Simulation summary

crystal; symmetry; system; functional; remark; specific surface energy [J m⁻²]
CuSc2Se4; Fd-3m, cubic; (210)-oriented surface; r²SCAN+rVV10; -; 0.73
CsTlMnCl4; P4/nmm, tetragonal; (001)-oriented surface; r²SCAN+U; -; 0.08
RbIn3O5; Pnma, orthorhombic; (101)-oriented surface; r2SCAN; -; 0.66
Sr3AlP3; Cmce, orthorhombic; (100)-oriented surface; r²SCAN+rVV10; -; 0.63
Sc2MoO6; P42/mnm, tetragonal; (110)-oriented surface; r2SCAN; -; 0.79
Tl2Cu2SnTe4; Ibam, orthorhombic; (101)-oriented surface; r²SCAN+rVV10; -; 0.35
Ca5VO6; C2/m; (131) surface; r2SCAN; -; 0.84
defect chalcopyrite HgIn2Te4; I-4; (110) surface; r²SCAN+rVV10; may be polar; 0.48
AgMg2InSe4; Pmn21, orthorhombic; (120)-oriented surface; r2SCAN; -; 0.41
HfZr4C4; I4/m; (310) surface; r2SCAN; -; 1.90
Ca2ScO3; P-3m1, trigonal; (0001)-oriented surface; r²SCAN+rVV10; -; 1.24
Ca9Bi3N2; P-3m1, trigonal; (01-12)-oriented surface; r2SCAN; -; 0.70